Simulation summary

An O atom (neighbours Zn at 1.85 Å (which has 3 O), Zn at 1.97 Å (5 O), In at 2.09 Å (5 O); 2.97 Å from the defect) at an O vacancy (charge +2; the missing O was bonded to 2 In, 1 Ga and 1 Zn; nearest metals Zn at 2.5 Å, In at 2.5 Å, Ga at 2.7 Å, In at 2.8 Å and Zn at 3.1 Å) in non-crystalline InGaZnO4 (broadening of 1 eV, energy axis shifted so the ZnO peak matches experiment) was studied in LAK with a full core hole on r2SCAN geometries (remark: such values missed their lab check; a learned potential made the glass), where its onset energy of the oxygen K-edge NEXAFS spectrum at the 0.25 Mb level equals 531.36 eV, its center of mass of the O K-edge XAS spectrum between 528 and 548 eV equals 538.71 eV, its location of the 1st of 4 maxima in the O K-edge absorption cross-section equals 533.4 eV, its absorption peak position E_peak at the O K edge (peak 2 of 4) equals 536.9 eV, its O K-edge absorption peak energy (3rd of 4 peaks) equals 542.8 eV and its O K-edge NEXAFS peak position (4th of 4) equals 546.3 eV.